DFT results

1. TaV2Se6 in C2/m: r2SCAN+rVV10 bandgap calculated with spin–orbit coupling (SOC) 0.00 eV
2. SrPtGa2Ge (strontium platinum gallium germanide) in Imm2, orthorhombic: DFT-r2SCAN bandgap calculated with spin–orbit coupling (SOC) 0.00 eV
3. Ba4SbSe2 in I41/amd: r2SCAN+rVV10 bandgap calculated with spin–orbit coupling (SOC) 0.00 eV
4. YSc2Te in Cmcm: r2SCAN+rVV10 bandgap calculated with spin–orbit coupling (SOC) 0.00 eV